First-principles data

crystal & symmetry & system & method & remark & typical Ir–Ir nearest-neighbor distance [angstrom] & typical interatomic distance from iridium to the closest aluminum atom [angstrom] & typical Al–Al nearest-neighbor distance [angstrom] \\
\hline
hexagonal Al₃Ir & P6₃/mmc & aluminum atoms randomly occupying iridium lattice sites, c = 6.2/100 per lattice site, or 25% relative to Ir sites only & GGA-PBEsol & the perfect host distorts too; the lattice partly rebuilt itself on relaxing; a cell changed shape, which a film might not allow & 4.17 & 2.50 & 2.66 \\